Simulation summary

At the r²SCAN level, Rb$_3$KBa$_4$Ti$_4$Nb$_4$O$_{24}$ in R3m shows a magnetization M of 0.00 μB/atom.

According to r2SCAN+U, WO3 in I41md has a magnetization M of 0.00 μB/atom.

According to r²SCAN, HfTi$_3$OsIr$_3$Sb$_4$ in R3m has a magnetization M of 0.00 μB/atom.

According to r²SCAN, LiMgGa$_2$ in P4$_2$/mnm has a magnetization M of 0.00 μB/atom.

At the r²SCAN level, Pt2GeO6 in Pnnm shows a magnetization M of 0.00 μB/atom.

At the r2SCAN+rVV10 level, TiSn3O5 in R3 shows a magnetization M of 0.00 μB/atom.

According to r²SCAN, Lu$_2$Sc$_2$C$_3$ in I2$_1$3 has a magnetization M of 0.00 μB/atom.

According to r²SCAN, Sc3ZnB5 in P-3m1 has a magnetization M of 0.00 μB/atom.

According to GGA-PBEsol, BaPtSi2P in I4mm has a magnetization M of 0.00 μB/atom.

At the r2SCAN+rVV10 level, Se$_8$S in C2 shows a magnetization M of 0.00 μB/atom.

According to GGA-PBEsol, Sc$_2$Ti$_2$MoIn in P4/mmm has a magnetization M of 0.00 μB/atom.

At the r²SCAN level, MoTe$_2$ in C2/m shows a magnetization M of 0.00 μB/atom.

At the r2SCAN+rVV10 level, Ba$_3$GeTe$_5$ in Pnma shows a magnetization M of 0.00 μB/atom.

According to r²SCAN, CuB3S4 in C2/m has a magnetization M of 0.00 μB/atom.

According to GGA-PBEsol, In2Ti9N8 in R-3m has a magnetization M of 0.00 μB/atom.

At the r2SCAN+U level, VBO$_4$ in P2/c shows a magnetization M of 0.00 μB/atom.

At the r²SCAN level, garnet Li$_3$Nd$_3$Te$_2$O$_{12}$ (remark: 4f moments left out) shows a magnetization M of 0.00 μB/atom.

According to r²SCAN, CuZn$_2$AlTe$_4$ in I$\bar{4}$ has a magnetization M of 0.00 μB/atom.

At the r²SCAN level, Ba$_4$PdSb$_2$ in I$\bar{4}$2d shows a magnetization M of 0.00 μB/atom.

At the HSE level, CaMg4SnBi2 in P63/mmc shows a magnetization M of 0.00 μB/atom.

According to GGA-PBEsol, RhSn in P$\bar{6}$2m has a magnetization M of 0.00 μB/atom.

According to r²SCAN, Pd$_5$ZnS in P4/mmm has a magnetization M of 0.00 μB/atom.

At the r²SCAN level, Li$_3$Ti$_3$Ta$_2$Co$_5$Ge$_5$ in R3m shows a magnetization M of 0.00 μB/atom.

According to r²SCAN, Y$_2$PaFe$_2$ in C2/c has a magnetization M of 0.00 μB/atom.

According to r2SCAN+U, K2FeO3 in Cmcm has a magnetization M of 0.00 μB/atom.

According to r2SCAN+rVV10, Bi$_3$SbS$_6$ in Pc has a magnetization M of 0.00 μB/atom.

According to r²SCAN, Co$_4$Be$_3$Si in Im$\bar{3}$m has a magnetization M of 0.00 μB/atom.

At the HSE level, Zn3TeO6 in R-3 shows a magnetization M of 0.00 μB/atom.

According to r²SCAN, NaCa$_3$Mn$_4$Sn$_4$ in P4mm has a magnetization M of 0.00 μB/atom.

According to r2SCAN+U, Ta$_5$V$_7$O$_{24}$ in Pm (remark: the magnetic order is undecided) has a magnetization M of 0.00 μB/atom.

According to r²SCAN, GdW$_2$O$_6$N in Pa$\bar{3}$ (remark: the magnetic order is undecided) has a magnetization M of 0.70 μB/atom.

According to r²SCAN, Al$_3$CrO$_6$ in R3 has a magnetization M of 0.00 μB/atom.